gas-phase silylation Ir(MeCp)(chd) + SiH4 → Ir(SiH3)(chd) + MeCpH, MeCpH: 1-methylcyclopentadiene, chd: 1,3-cyclohexadiene by ωB97X-D3(BJ) → reaction entropy ΔSr (298 K, 1 bar) 57.5 J/(mol K), zero-point energy correction to the reaction enthalpy 3.2 kJ/mol
gas-phase reaction between MoO2Cl2 and CH3OH yielding the addition product MoO(CH3O)(OH)Cl2 by ωB97X-D3(BJ) → reaction entropy ΔSr (298 K, 1 bar) -163.1 J/(mol K), zero-point energy correction to the reaction enthalpy 3.8 kJ/mol
the gas-phase protolysis AlF3 + HI → AlF2I + HF by ωB97X-D3(BJ) → reaction entropy ΔSr (298 K, 1 bar) 8.3 J/(mol K), zero-point energy correction to the reaction enthalpy 6.1 kJ/mol
gas-phase reaction MoOCl4 + Si(O)(OSiH3)2 → MoO(OSiCl(OSiH3)2)Cl3, second reactant: a molecular model of a silanone, which is an Si=O; surface modeled: silica by ωB97X-D3(BJ) (remark: the new group bends back onto the metal, which a surface may not allow) → reaction entropy ΔSr (298 K, 1 bar) -190.0 J/(mol K), zero-point energy correction to the reaction enthalpy 7.1 kJ/mol
bimolecular gas-phase exchange WF6 + AlCl3 → WClF5 + AlCl2F by ωB97X-D3(BJ) → reaction entropy ΔSr (298 K, 1 bar) 23.0 J/(mol K), zero-point energy correction to the reaction enthalpy -0.4 kJ/mol
gas-phase abstraction Ru(PhEt)(chd) + CH3 → Ru(cyclo[C(CHCH3)CHCHCHCHCH])(chd) + CH4, PhEt: ethylbenzene, chd: 1,3-cyclohexadiene by ωB97X-D3(BJ) → reaction entropy ΔSr (298 K, 1 bar) -1.7 J/(mol K), zero-point energy correction to the reaction enthalpy 2.7 kJ/mol
RhCl(PF3) + CH4 → RhH(CH3)Cl(PF3) (gas phase, oxidative addition) by ωB97X-D3(BJ) → reaction entropy ΔSr (298 K, 1 bar) -138.3 J/(mol K), zero-point energy correction to the reaction enthalpy 2.2 kJ/mol
bimolecular gas-phase exchange TiCl4 + SiH(CH3)3 → TiHCl3 + SiCl(CH3)3 by ωB97X-D3(BJ) → reaction entropy ΔSr (298 K, 1 bar) 15.6 J/(mol K), zero-point energy correction to the reaction enthalpy -4.0 kJ/mol
gas-phase ligand exchange Ir(acac)(CO)2 + AlCl3 → IrCl(CO)2 + Al(acac)Cl2, acac: acetylacetonate by ωB97X-D3(BJ) → reaction entropy ΔSr (298 K, 1 bar) 25.1 J/(mol K), zero-point energy correction to the reaction enthalpy -0.8 kJ/mol
gas-phase insertion reaction of SiH2 with Ti(CH3)Cl3 giving Ti(SiH2CH3)Cl3 by ωB97X-D3(BJ) → reaction entropy ΔSr (298 K, 1 bar) -148.0 J/(mol K), zero-point energy correction to the reaction enthalpy 19.3 kJ/mol
gas-phase protolysis CoCp(CO)2 + HCOOH → Co(HCOO)(CO)2 + CpH by ωB97X-D3(BJ) → reaction entropy ΔSr (298 K, 1 bar) 37.5 J/(mol K), zero-point energy correction to the reaction enthalpy -11.3 kJ/mol
gas-phase abstraction Al(CH3CH(CH3)O)(CH3)2 + CH3 → Al(CH3CH(CH2)O)(CH3)2 + CH4 by ωB97X-D3(BJ) → reaction entropy ΔSr (298 K, 1 bar) -8.8 J/(mol K), zero-point energy correction to the reaction enthalpy 0.7 kJ/mol
the gas-phase insertion NbCl5 + SiH2 → Nb(SiH2Cl)Cl4 by ωB97X-D3(BJ) → reaction entropy ΔSr (298 K, 1 bar) -151.3 J/(mol K), zero-point energy correction to the reaction enthalpy 17.4 kJ/mol
the gas-phase oxidative addition RhCl(CO) + CH3CH2I → Rh(C2H5)ClI(CO) by ωB97X-D3(BJ) → reaction entropy ΔSr (298 K, 1 bar) -171.9 J/(mol K), zero-point energy correction to the reaction enthalpy 4.4 kJ/mol
the gas-phase ligand exchange Cu(P(CH3)3)Cp + AlH3 → CuH(P(CH3)3) + AlH2Cp by ωB97X-D3(BJ) → reaction entropy ΔSr (298 K, 1 bar) 14.2 J/(mol K), zero-point energy correction to the reaction enthalpy 4.7 kJ/mol
gas-phase reaction Si(CH3)3(OCH3) + Si(O)(OSiH3)3 → Si(CH3)3(OCH2) + Si(OH)(OSiH3)3, second reactant: a molecular model of a non-bridging oxygen, which is an Si-O radical; surface modeled: silica by ωB97X-D3(BJ) → reaction entropy ΔSr (298 K, 1 bar) 1.6 J/(mol K), zero-point energy correction to the reaction enthalpy -6.4 kJ/mol
gas-phase silylation Pt(CH3)2(cod) + SiH4 → Pt(SiH3)(CH3)(cod) + CH4, cod: 1,5-cyclooctadiene by ωB97X-D3(BJ) → reaction entropy ΔSr (298 K, 1 bar) 9.5 J/(mol K), zero-point energy correction to the reaction enthalpy 4.5 kJ/mol
gas-phase protolysis MoO2Br2 + HN(CH3)2 → MoO2(N(CH3)2)Br + HBr by ωB97X-D3(BJ) → reaction entropy ΔSr (298 K, 1 bar) -17.9 J/(mol K), zero-point energy correction to the reaction enthalpy -13.1 kJ/mol
O-atom transfer RhCl(CO)(g) + N2O(g) → RhOCl(CO)(g) + N2(g) by ωB97X-D3(BJ) → reaction entropy ΔSr (298 K, 1 bar) 20.6 J/(mol K), zero-point energy correction to the reaction enthalpy -8.5 kJ/mol
gas-phase reaction CoCp(CO) + B(OH)(OSiH3)2 → CoH(OB(OSiH3)2)Cp(CO), second reactant: a molecular model of boron's hydroxyl; surface modeled: silica by ωB97X-D3(BJ) → reaction entropy ΔSr (298 K, 1 bar) -203.4 J/(mol K), zero-point energy correction to the reaction enthalpy 1.1 kJ/mol
gas-phase insertion reaction of SiH2 with AlCl3 giving Al(SiH2Cl)Cl2 by ωB97X-D3(BJ) → reaction entropy ΔSr (298 K, 1 bar) -136.4 J/(mol K), zero-point energy correction to the reaction enthalpy 15.6 kJ/mol
gas-phase reaction WF6 + cyclo[OSiH2OSiH2OSiH2OSiH2] → W(OSiH2OSiH2OSiH2OSiH2F)F5, second reactant: a molecular model of a siloxane ring of four Si; surface modeled: silica by ωB97X-D3(BJ) → reaction entropy ΔSr (298 K, 1 bar) -142.4 J/(mol K), zero-point energy correction to the reaction enthalpy 2.6 kJ/mol
the gas-phase ligand exchange CuCl + SiH(CH3)3 → CuH + SiCl(CH3)3 by ωB97X-D3(BJ) → reaction entropy ΔSr (298 K, 1 bar) -10.2 J/(mol K), zero-point energy correction to the reaction enthalpy -7.9 kJ/mol
bimolecular gas-phase exchange TiI4 + AlH(CH3)2 → TiHI3 + Al(CH3)2I by ωB97X-D3(BJ) → reaction entropy ΔSr (298 K, 1 bar) 25.8 J/(mol K), zero-point energy correction to the reaction enthalpy 1.0 kJ/mol